DFT results

DFT-PBEsol predicts that the orthorhombic AuCu3In (001) surface [Imma, no. 74] (12.7 Å slab) has a work function of 4.4 eV.
DFT-PBEsol predicts that orthorhombic BaSrCa2Sb2O [Imm2, no. 44] (remark: doubtful: two programs disagree under PBEsol) has a static dielectric constant of 21.
HSEsol gives Pd8Al7Ga [I4/mmm] (close pair) a density of states within about 0.4 eV of the Fermi level of 0.283 states/eV per atom.
DFT-r2SCAN gives a chlorine substitutional on tellurium in trigonal Zr6RuTe2 [P31m, no. 157] (1/6 substitution) a substitution energy of 1.4 eV.
DFT-r2SCAN gives orthorhombic CdNiF4 [Cmmm, no. 65] an electron effective mass of 0.49 electron masses.
DFT-HSE06 predicts that a sheet of CrMn3Te8 [R-3m] (2 layers) has a theoretical band gap of 0.0 eV.
DFT-r2SCAN predicts that the rhombohedral CdHgS2 (11-20) surface [R3m, no. 160] (8.3 Å slab) has an ionization energy of 6.0 eV.
LAK predicts that orthorhombic HfSnS4 [Imma, no. 74] has a hole mass (harmonic mean over directions) of 0.813 m_e.
DFT-PBEsol gives an aluminum substitutional on gallium in cubic HfCoNiGa [F-43m, no. 216] (1/8 substitution) a substitution energy of -0.3 eV.
DFT-HSE06 gives the tetragonal PdZn3 (100) surface [I4/mmm, no. 139] (3.8 Å slab) a work function of 4.0 eV.
WC gives Mg3Se2Te [Cc] a theoretical widest gap near the Fermi level of 2.096 eV and a theoretical gap between filled and empty levels of 2.096 eV.
DFT-PBEsol predicts that the monoclinic LuWO4 (010) surface [P2/c, no. 13] (5.5 Å slab) has a density of states within about 0.2 eV of the Fermi level of 0.861 states/eV per atom.
DFT-HSE06 predicts that a thin (001)-oriented layer of Y2O3 (~13 Å thick, outermost Y replaced by Gd) has a magnetic moment of 0.7 μB per atom.
DFT-HSE06 gives Sn2SiGe3 [I-4m2] a theoretical band gap of 0.4 eV.
DFT-PBEsol predicts that a neutral Ti vacancy in Ti2MoAu [Fm-3m] (32-atom cell) has a density of states within about 0.4 eV of the Fermi level of 0.777 states/eV per atom.
DFT-HSE06 predicts that an yttrium substitutional on lanthanum (next to 4 Pd and 8 Si) in orthorhombic La2PdSi3 [Fmmm, no. 69] (1/8 substitution) has a density of states within about 0.4 eV of the Fermi level of 0.370 states/eV per atom.